Within HSE06 with spin–orbit coupling, free carriers (electrons) in rock-salt AlN is found to have a Seebeck coefficient at 900 K (doping 1e+18 per cm³) of -630 μV/K, a Seebeck coefficient at 900 K (doping 1e+19 per cm³) of -432 μV/K, a Seebeck coefficient at 900 K (doping 1e+20 per cm³) of -243 μV/K and a Seebeck coefficient at 900 K (doping 1e+21 per cm³) of -105 μV/K.

Within r²SCAN with spin–orbit coupling, p-type conduction in InAl2Sb3 (#9) (remark: The undoped crystal's own electrons and holes change the coefficient by 10 μV/K or more up to 10¹⁸ per cm³ at 900 K, and the second set's often at heavier doping and lower temperature too. Those values hang on the gap, and on giving electrons and holes the same relaxation time. r2SCAN usually makes a gap too narrow. HSE06 gives these bands a gap of 1.39 eV) is found to have a Seebeck coefficient at 900 K (doping 1e+18 per cm³) of 577 μV/K, a Seebeck coefficient at 900 K (doping 1e+19 per cm³) of 392 μV/K, a Seebeck coefficient at 900 K (doping 1e+20 per cm³) of 208 μV/K and a Seebeck coefficient at 900 K (doping 1e+21 per cm³) of 81 μV/K.

P-type conduction in alpha-CdP2 was studied in r²SCAN with spin–orbit coupling, where its Seebeck coefficient at 900 K (doping 1e+18 per cm³) equals 750 μV/K, its Seebeck coefficient at 900 K (doping 1e+19 per cm³) equals 553 μV/K, its Seebeck coefficient at 900 K (doping 1e+20 per cm³) equals 359 μV/K and its Seebeck coefficient at 900 K (doping 1e+21 per cm³) equals 185 μV/K.

Within r²SCAN with spin–orbit coupling, p-type conduction in Al2BiSb (#122) (remark: The undoped crystal's own electrons and holes change the coefficient by 10 μV/K or more up to 10¹⁸ per cm³ at 900 K, and the second set's often at heavier doping and lower temperature too. Those values hang on the gap, and on giving electrons and holes the same relaxation time. r2SCAN usually makes a gap too narrow. HSE06 gives these bands a gap of 0.86 eV) is found to have a Seebeck coefficient at 900 K (doping 1e+18 per cm³) of 334 μV/K, a Seebeck coefficient at 900 K (doping 1e+19 per cm³) of 365 μV/K, a Seebeck coefficient at 900 K (doping 1e+20 per cm³) of 185 μV/K and a Seebeck coefficient at 900 K (doping 1e+21 per cm³) of 68 μV/K.

P-type conduction in Zn3O(SO4)2 (#63) was studied in HSE06 with spin–orbit coupling, where its Seebeck coefficient at 900 K (doping 1e+18 per cm³) equals 746 μV/K, its Seebeck coefficient at 900 K (doping 1e+19 per cm³) equals 547 μV/K, its Seebeck coefficient at 900 K (doping 1e+20 per cm³) equals 350 μV/K and its Seebeck coefficient at 900 K (doping 1e+21 per cm³) equals 161 μV/K.

Within r²SCAN with spin–orbit coupling, holes in Ba2LaSbO6 (C2/m) (remark: The holes are so heavy that they may hop rather than move in bands, which the calculation assumes) is found to have a Seebeck coefficient at 900 K (doping 1e+18 per cm³) of 885 μV/K, a Seebeck coefficient at 900 K (doping 1e+19 per cm³) of 687 μV/K, a Seebeck coefficient at 900 K (doping 1e+20 per cm³) of 489 μV/K and a Seebeck coefficient at 900 K (doping 1e+21 per cm³) of 291 μV/K.

Free carriers (electrons) in NaIO3 (#62) was studied in r²SCAN with spin–orbit coupling, where its Seebeck coefficient at 900 K (doping 1e+18 per cm³) equals -744 μV/K, its Seebeck coefficient at 900 K (doping 1e+19 per cm³) equals -546 μV/K, its Seebeck coefficient at 900 K (doping 1e+20 per cm³) equals -348 μV/K and its Seebeck coefficient at 900 K (doping 1e+21 per cm³) equals -160 μV/K.

Within HSE06 with spin–orbit coupling, free carriers (electrons) in ZnSe2O5 (#60) is found to have a Seebeck coefficient at 900 K (doping 1e+18 per cm³) of -688 μV/K, a Seebeck coefficient at 900 K (doping 1e+19 per cm³) of -490 μV/K, a Seebeck coefficient at 900 K (doping 1e+20 per cm³) of -294 μV/K and a Seebeck coefficient at 900 K (doping 1e+21 per cm³) of -121 μV/K.

Within r²SCAN with spin–orbit coupling, p-type conduction in K2NaAlF6 (#225) (remark: The holes are so heavy that they may hop rather than move in bands, which the calculation assumes) is found to have a Seebeck coefficient at 900 K (doping 1e+18 per cm³) of 901 μV/K, a Seebeck coefficient at 900 K (doping 1e+19 per cm³) of 703 μV/K, a Seebeck coefficient at 900 K (doping 1e+20 per cm³) of 505 μV/K and a Seebeck coefficient at 900 K (doping 1e+21 per cm³) of 306 μV/K.

Within HSE06 with spin–orbit coupling, free carriers (electrons) in HgBeSe2 (#122) is found to have a Seebeck coefficient at 900 K (doping 1e+18 per cm³) of -408 μV/K, a Seebeck coefficient at 900 K (doping 1e+19 per cm³) of -219 μV/K and a Seebeck coefficient at 900 K (doping 1e+20 per cm³) of -85 μV/K.

Within r²SCAN with spin–orbit coupling, holes in La3YO6 (R-3) (remark: The holes are so heavy that they may hop rather than move in bands, which the calculation assumes) is found to have a Seebeck coefficient at 900 K (doping 1e+18 per cm³) of 870 μV/K, a Seebeck coefficient at 900 K (doping 1e+19 per cm³) of 672 μV/K, a Seebeck coefficient at 900 K (doping 1e+20 per cm³) of 473 μV/K and a Seebeck coefficient at 900 K (doping 1e+21 per cm³) of 275 μV/K.

Within HSE06 with spin–orbit coupling, free carriers (electrons) in Zn(NH3)2Se4 (#4) is found to have a Seebeck coefficient at 900 K (doping 1e+18 per cm³) of -648 μV/K, a Seebeck coefficient at 900 K (doping 1e+19 per cm³) of -450 μV/K, a Seebeck coefficient at 900 K (doping 1e+20 per cm³) of -254 μV/K and a Seebeck coefficient at 900 K (doping 1e+21 per cm³) of -93 μV/K.

P-type conduction in BaSrMgAs2 (#36) was studied in r²SCAN with spin–orbit coupling, where its Seebeck coefficient at 900 K (doping 1e+18 per cm³) equals 654 μV/K, its Seebeck coefficient at 900 K (doping 1e+19 per cm³) equals 461 μV/K, its Seebeck coefficient at 900 K (doping 1e+20 per cm³) equals 271 μV/K and its Seebeck coefficient at 900 K (doping 1e+21 per cm³) equals 111 μV/K.

Within r²SCAN with spin–orbit coupling, holes in Ca2BN2Cl (Pnma) is found to have a Seebeck coefficient at 900 K (doping 1e+18 per cm³) of 824 μV/K, a Seebeck coefficient at 900 K (doping 1e+19 per cm³) of 626 μV/K, a Seebeck coefficient at 900 K (doping 1e+20 per cm³) of 427 μV/K and a Seebeck coefficient at 900 K (doping 1e+21 per cm³) of 230 μV/K.

Within r²SCAN with spin–orbit coupling, p-type conduction in johachidolite CaAlB3O7 is found to have a Seebeck coefficient at 900 K (doping 1e+18 per cm³) of 841 μV/K, a Seebeck coefficient at 900 K (doping 1e+19 per cm³) of 642 μV/K, a Seebeck coefficient at 900 K (doping 1e+20 per cm³) of 444 μV/K and a Seebeck coefficient at 900 K (doping 1e+21 per cm³) of 246 μV/K.

Within HSE06 with spin–orbit coupling, electrons in CaIn2O4 (Pnma) is found to have a Seebeck coefficient at 900 K (doping 1e+18 per cm³) of -476 μV/K, a Seebeck coefficient at 900 K (doping 1e+19 per cm³) of -281 μV/K and a Seebeck coefficient at 900 K (doping 1e+20 per cm³) of -113 μV/K.